Relaxed structures from a DFT study of RuCl2(CO)3 adsorbed on Ru/Si-terminated CsCl-type RuSi(110) precovered with 3.1 N(CH3)2 per nm²

They can include metastable forms and reference structures, such as a clean host or a free molecule. Learned potentials proposed many of the starting structures, and made any amorphous part.

A slab (C9Cl2H18N3O3Ru33Si32), relaxed in rev-vdW-DF2 with the first 32 atoms held:
100
Lattice="10.1525 0 0 -3.3842 9.5719 0 0 0 25" pbc="T T F"
Ru 0.846 1.196 6
Si 3.384 1.196 6
Ru 5.922 1.196 6
Si 8.46 1.196 6
Si 0 3.59 6
Ru 2.538 3.59 6
Si 5.076 3.59 6
Ru 7.614 3.59 6
Ru -0.846 5.982 6
Si 1.692 5.982 6
Ru 4.23 5.982 6
Si 6.768 5.982 6
Si -1.692 8.375 6
Ru 0.846 8.375 6
Si 3.384 8.375 6
Ru 5.922 8.375 6
Si 0 0 8.072
Ru 2.538 0 8.072
Si 5.076 0 8.072
Ru 7.614 0 8.072
Ru -0.846 2.393 8.072
Si 1.692 2.393 8.072
Ru 4.23 2.393 8.072
Si 6.768 2.393 8.072
Si -1.692 4.786 8.072
Ru 0.846 4.786 8.072
Si 3.384 4.786 8.072
Ru 5.922 4.786 8.072
Ru -2.538 7.179 8.072
Si 0 7.179 8.072
Ru 2.538 7.179 8.072
Si 5.076 7.179 8.072
Ru 5.917 1.19 10.04
Ru 2.507 3.571 10.047
Ru 0.873 1.166 10.117
Ru 7.613 3.595 10.096
Ru 4.25 6.009 10.061
Ru 0.823 8.373 10.137
Ru 5.945 8.358 10.125
Si 3.384 1.198 10.169
Si 8.469 1.184 10.16
Si 0.015 3.58 10.21
Si 5.041 3.625 10.176
Si 1.765 5.923 10.241
Ru -0.859 5.996 10.178
Si -1.714 8.379 10.181
Si 3.39 8.367 10.16
Si 6.746 5.972 10.252
Si 5.077 0.097 12.125
Ru 7.53 0.054 12.09
Ru 4.218 2.417 12.076
Ru 9.236 2.353 12.134
Si 8.407 4.758 12.145
Si 0.07 7.151 12.112
Si 1.74 2.423 12.166
Ru 0.938 4.726 12.21
Ru 5.799 4.729 12.198
Si 5.075 7.112 12.166
Ru 2.604 7.178 12.165
Ru 2.513 0.043 12.287
Ru 7.574 7.284 12.328
Si 6.85 2.464 12.446
Si 0.074 0.116 12.58
Si 3.351 4.941 13.062
N 6.366 3.251 14.031
H 4.473 9.198 14.018
N 9.551 0.997 14.059
H 4.366 2.408 14.131
C 2.761 0.103 14.37
C -2.564 7.491 14.414
Ru -0.572 7.675 14.393
Cl 0.086 5.281 14.501
Cl 1.936 8.027 14.48
H 8.268 4.001 14.601
C 8.362 0.389 14.676
H 1.061 2.104 14.7
C 5.28 2.568 14.746
N 3.432 5.001 14.82
H 4.821 6.588 14.822
H 7.633 1.143 14.992
C 7.283 3.808 15.034
H 5.598 1.576 15.112
C 0.157 1.664 15.119
O 2.974 0.952 15.179
H 2.076 3.454 15.245
O 6.739 7.521 15.252
H 6.886 4.753 15.433
C 4.258 5.964 15.52
H -0.449 2.467 15.564
H 4.949 3.174 15.595
H 5.275 9.355 15.55
C 2.669 4.208 15.762
H 0.441 0.946 15.909
H 7.406 3.1 15.875
H 4.987 5.46 16.185
H 3.632 6.621 16.15
H 1.993 4.853 16.35
C -0.668 7.717 16.345
H 3.333 3.688 16.479
O -0.782 7.763 17.488

A slab (C9Cl2H18N3O3Ru33Si32), relaxed in rev-vdW-DF2 with the first 32 atoms held:
100
Lattice="10.1525 0 0 -3.3842 9.5719 0 0 0 25" pbc="T T F"
Ru 0.846 1.196 6
Si 3.384 1.196 6
Ru 5.922 1.196 6
Si 8.46 1.196 6
Si 0 3.59 6
Ru 2.538 3.59 6
Si 5.076 3.59 6
Ru 7.614 3.59 6
Ru -0.846 5.982 6
Si 1.692 5.982 6
Ru 4.23 5.982 6
Si 6.768 5.982 6
Si -1.692 8.375 6
Ru 0.846 8.375 6
Si 3.384 8.375 6
Ru 5.922 8.375 6
Si 0 0 8.072
Ru 2.538 0 8.072
Si 5.076 0 8.072
Ru 7.614 0 8.072
Ru -0.846 2.393 8.072
Si 1.692 2.393 8.072
Ru 4.23 2.393 8.072
Si 6.768 2.393 8.072
Si -1.692 4.786 8.072
Ru 0.846 4.786 8.072
Si 3.384 4.786 8.072
Ru 5.922 4.786 8.072
Ru -2.538 7.179 8.072
Si 0 7.179 8.072
Ru 2.538 7.179 8.072
Si 5.076 7.179 8.072
Ru 5.917 1.164 10.043
Ru 2.526 3.578 10.045
Ru 0.871 1.186 10.089
Ru 7.581 3.595 10.088
Ru 4.254 6.022 10.069
Si 3.37 1.183 10.167
Si 8.478 1.211 10.164
Si 0.033 3.608 10.158
Si 5.03 3.592 10.186
Ru -0.86 5.988 10.154
Si 1.785 5.952 10.238
Si -1.714 8.374 10.167
Ru 0.819 8.372 10.156
Si 3.416 8.396 10.214
Ru 5.957 8.372 10.158
Si 6.734 5.949 10.251
Si 5.129 0.065 12.133
Ru 4.198 2.329 12.091
Si 1.738 2.428 12.149
Ru -0.854 2.489 12.082
Si 8.389 4.756 12.136
Si 0.059 7.147 12.105
Ru 7.618 0.19 12.155
Ru 5.726 4.668 12.216
Ru 0.958 4.76 12.171
Si 5.067 7.064 12.184
Ru 2.633 7.207 12.2
Ru 2.361 0.012 12.282
Ru 7.579 7.139 12.307
Si 6.863 2.472 12.508
Si 6.669 9.401 12.56
Si 3.284 4.803 13.062
N 8.992 0.192 14.027
H -0.367 2.23 14.027
H 4.39 2.132 14.147
N 6.302 3.201 14.089
C 2.36 0.055 14.365
C 7.632 7.124 14.397
Ru -0.602 7.67 14.379
Cl 0.027 5.269 14.456
Cl 1.881 8.002 14.506
C 9.306 1.463 14.695
H 8.06 4.209 14.743
H 4.809 7.911 14.662
C 5.27 2.4 14.778
N 3.259 4.701 14.818
H 1.742 3.243 14.995
H 5.699 1.449 15.144
H 8.404 1.891 15.134
C 7.11 3.839 15.137
H 4.85 6.05 15.087
C 5.051 8.893 15.069
O 2.21 0.922 15.172
O 6.878 6.795 15.258
H 4.118 9.345 15.442
H -0.096 1.297 15.489
H 4.86 2.966 15.621
C 2.399 3.853 15.621
H 6.562 4.68 15.569
C 4.056 5.567 15.662
H 5.756 8.78 15.908
H 7.315 3.123 15.953
H 3.424 6.342 16.138
H 2.995 3.162 16.245
H 1.783 4.466 16.3
C -0.669 7.775 16.328
H 4.536 4.989 16.475
O -0.759 7.876 17.469

A slab (C6H18N3Ru32Si32), relaxed in rev-vdW-DF2 with the first 32 atoms held:
91
Lattice="10.1525 0 0 -3.3842 9.5719 0 0 0 25" pbc="T T F"
Ru 0.846 1.196 6
Si 3.384 1.196 6
Ru 5.922 1.196 6
Si 8.46 1.196 6
Si 0 3.59 6
Ru 2.538 3.59 6
Si 5.076 3.59 6
Ru 7.614 3.59 6
Ru -0.846 5.982 6
Si 1.692 5.982 6
Ru 4.23 5.982 6
Si 6.768 5.982 6
Si -1.692 8.375 6
Ru 0.846 8.375 6
Si 3.384 8.375 6
Ru 5.922 8.375 6
Si 0 0 8.072
Ru 2.538 0 8.072
Si 5.076 0 8.072
Ru 7.614 0 8.072
Ru -0.846 2.393 8.072
Si 1.692 2.393 8.072
Ru 4.23 2.393 8.072
Si 6.768 2.393 8.072
Si -1.692 4.786 8.072
Ru 0.846 4.786 8.072
Si 3.384 4.786 8.072
Ru 5.922 4.786 8.072
Ru -2.538 7.179 8.072
Si 0 7.179 8.072
Ru 2.538 7.179 8.072
Si 5.076 7.179 8.072
Ru 2.55 3.56 10.044
Ru 0.809 1.215 10.076
Ru 5.934 1.172 10.053
Ru 7.621 3.619 10.101
Ru -0.827 5.993 10.114
Ru 4.235 5.986 10.098
Ru 0.868 8.358 10.098
Ru 5.917 8.357 10.05
Si 3.4 1.185 10.154
Si 8.448 1.19 10.218
Si -0.011 3.567 10.188
Si 5.077 3.589 10.214
Si 1.714 5.956 10.187
Si 6.76 5.984 10.22
Si -1.718 8.39 10.181
Si 3.374 8.367 10.188
Ru 2.483 0.041 12.105
Ru 4.293 2.336 12.109
Si 1.75 2.418 12.125
Ru 0.911 4.712 12.108
Si 5.106 7.214 12.128
Ru 4.262 9.509 12.129
Si 5.092 0.038 12.249
Ru 9.17 2.381 12.22
Si -1.676 4.827 12.155
Ru 5.797 4.796 12.223
Ru -2.516 7.221 12.151
Ru 2.427 7.173 12.198
Si -0.028 7.255 12.227
Si 0.106 0.137 12.693
Si 6.782 2.58 12.712
Si 3.408 4.975 12.693
N -0.393 1.177 14.167
N 6.37 3.59 14.232
N 2.932 6.03 14.176
H 7.893 0.133 14.312
H 1.046 5.03 14.315
H 4.486 2.61 14.426
H 1.508 2.029 14.589
H 8.305 4.383 14.611
H 4.847 6.837 14.615
C 1.744 5.625 14.944
C 8.633 0.657 14.957
C 5.229 3.146 15.047
C 0.575 1.764 15.103
C 7.348 4.224 15.126
C 3.874 6.673 15.098
H 1.192 6.505 15.316
H 3.474 7.645 15.433
H 8.104 1.473 15.477
H 4.729 4.004 15.526
H 6.972 5.201 15.475
H 0.154 2.674 15.564
H 5.609 9.498 15.707
H 5.57 2.451 15.839
H 2.04 4.989 15.802
H 0.82 1.039 15.903
H 7.531 3.585 16.012
H 4.033 6.038 15.992
